DFT results

compound; symmetry; system; method; remark; result
Co6FeMn5 (0 1 0); Cmmm, No. 65; thickness t = 11.9 Å; r2SCAN+rVV10; -; work function 4.49 eV
Cs3TeO3F3; R3, No. 146; S at the O position (S_O), on 1 of 9 sublattice sites; SevenNet-l3i5 (machine-learned potential); -; substitution energy 1.79 eV
RhMoTaTi (1 1 0); F-43m, No. 216; thickness t = 8.8 Å; HSEsol+SOC; doubtful: it includes the strain energy of another functional's geometry; E_surf 3.07 J m⁻²
CaLaPdAu; F-43m; (110) surface, 10.2 Å film; r2SCAN+SOC; -; work function 2.70 eV
AuAgCa2As2 (11-20); P-6m2, No. 187; thickness t = 8.8 Å; HSE06 hybrid DFT; -; computed smallest direct gap 1.102 eV
AuPd2Ba (10-10); R-3m, No. 166; thickness t = 8.0 Å; r2SCAN meta-GGA; -; "avg. NN distance r_NN 2.749 angstrom; film thickness (nucleus to nucleus) 6.892 angstrom; minimum interatomic distance 2.672 angstrom"
MoNb7; P4/mmm, No. 123; neutral vacant Nb site (Va_Nb) (site 2 of 4), supercell size: 32 atoms; HSE06 hybrid DFT; -; density of states N(E) averaged over approximately E_F ± 0.4 eV 1.026 states/eV per atom
ScGe; -; (001) film, about 10 Å thick, with Zr for the outermost Sc; HSE06 hybrid DFT; -; work function 3.48 eV
CuIn; -; (10-10) film, about 11 Å thick, with Au for the outermost In; MS0; -; density of states N(E) averaged over approximately E_F ± 0.2 eV 0.398 states/eV per atom
Sc4SbTeSe2; P2/m, No. 10; -; DFT-LDA; -; density of states N(E) averaged over approximately E_F ± 0.4 eV 0.497 states/eV per atom
SnCuBa; C2/m, No. 12; -; DFT (PBEsol); -; "density of states N(E) averaged over approximately E_F ± 0.2 eV 0.593 states/eV per atom; modulus of rigidity (Hill average) 14.22 GPa; Hill-averaged Young's modulus 37.20 GPa; ν_VRH 0.309; polycrystalline longitudinal sound velocity 2.868 km/s; v_t (polycrystal) 1.509 km/s"
BiAg6La6Sb5; Cmc21, No. 36; pair in the far arrangement; DFT (PBEsol); -; energy of the pair relative to the two isolated defects -0.016 eV
InZnAsSe; R3m, No. 160; Ga at the Zn position (Ga_Zn), on 1 of 7 sublattice sites; DFT (PBEsol); -; computed energy gap between occupied and unoccupied states 0.000 eV
ordered In0.5Ga1.5NAs (11-20); P3m1, No. 156; thickness t = 7.2 Å; TM; -; E_vac − E_CBM 4.28 eV
Ca3PBr3; Pm-3m; Cu substituting for Ca, 16.7% Cu; r2SCAN meta-GGA; -; "computed max. energy gap near E_F 2.045 eV; computed energy gap between occupied and unoccupied states 0.000 eV"
Mo2C (dimolybdenum carbide); P-31m, No. 162; N at the C position (N_C) (site 1 of 2), on 1 of 9 sublattice sites; r2SCAN meta-GGA; -; "lattice parameter a 5.207 angstrom; length of lattice vector c 4.756 angstrom; average of the 6 shortest interatomic distances from the doping site 2.094 angstrom; relative change in volume per atom -0.255 %"
Ba5Nb4O15; P-3m1; Pd substituting for Nb (3-fold site), 1 in 4; r2SCAN+rVV10; -; "cell spin magnetic moment 1 μB; maximum atom-resolved spin moment 0.259 μB"
ZnRu4V3 (11-20); R-3m, No. 166; thickness t = 10.5 Å; HISS; -; computed bandgap energy 0.00 eV
ZnCu2Sr2 (1 0 0); Immm, No. 71; thickness t = 4.2 Å; HSE06 hybrid DFT; doubtful; work function 2.49 eV
Mn3Ge2; R-3m, No. 166; -; DFT (PBEsol); without LO-TO splitting; ω_max(Γ) 342 1/cm
TiAuAl; -; (11-20) film, about 11 Å thick; v2-sregTM; -; work function 4.61 eV
Ni2Co2Fe3 (11-20); R3m, No. 160; thickness t = 3.7 Å; r2SCAN meta-GGA; -; "density of states N(E) averaged over approximately E_F ± 0.2 eV 0.734 states/eV per atom; spin polarization ratio near the Fermi energy -54.69 %; maximum atom-resolved spin moment 3.191 μB"
Zn3CdCsAs3; Pmm2, No. 25; -; r2SCAN meta-GGA; -; "lattice parameter a 4.234 angstrom; b 4.310 angstrom; length of lattice vector c 10.78 angstrom"
Co6Hf2B; P4/mmm, No. 123; neutral vacant B site (Va_B), supercell size: 36 atoms; DFT (PBEsol); -; "density of states N(E) averaged over approximately E_F ± 0.4 eV 0.999 states/eV per atom; spin polarization ratio near the Fermi energy -45.59 %; cell spin magnetic moment 13.18 μB; maximum atom-resolved spin moment 1.055 μB"
In5TaTi6; Cmmm, No. 65; -; WC; -; density of states N(E) averaged over approximately E_F ± 0.4 eV 0.965 states/eV per atom
ordered ScSbS0.5Te2.5; -; nanosheet; r2SCAN meta-GGA; -; computed bandgap energy 1.07 eV
titanite-type CaGe2O5; C2/c, No. 15; Ir at the Ca position (Ir_Ca), on 1 of 4 sublattice sites; r2SCAN meta-GGA; -; "cell spin magnetic moment 1 μB; maximum atom-resolved spin moment 0.596 μB"
Zn4Pt2Rh; I4/mmm, No. 139; -; r2SCAN meta-GGA; -; formation energy -0.51 eV per atom
ScHfNi; Pnma; (001) surface, 3.8 Å film; r2SCAN+rVV10; -; work function 2.91 eV
InRhZrMg; F-43m, No. 216; -; PET-MAD-S 1.6 (machine-learned potential); -; volume per atom 18.1 Å³ per atom
PdLaSb2; -; (100)-oriented film, roughly 9 Å in thickness, outermost Sb sites occupied by Bi; rev-vdW-DF2; -; computed bandgap energy 0.00 eV
ordered Cd0.5Hg0.5S0.25Se0.75; P3m1, No. 156; -; HISS; -; computed smallest direct gap 0.917 eV